According to HSE06+D3(BJ), a W vacancy near the interface of amorphous HfO2 on monolayer WSe2 (3.2 Å into the monolayer WSe2 from interface 2, at a site bonded to 6 Se) (remark: one site in one model; one charge is only metastable; this method missed its lab check) has a vertical level above valence band of monolayer WSe2 (charge +1 to 0) of 0.14 eV, a relaxation energy after the vertical transition (charge +1 to 0) of 0.22 eV, a vertical level above valence band of monolayer WSe2 (charge 0 to +1) of -0.42 eV, a relaxation energy after the vertical transition (charge 0 to +1) of 0.34 eV and a mass-weighted displacement ΔQ between the charge states (+1/0) of 4.2 amu^½ Å.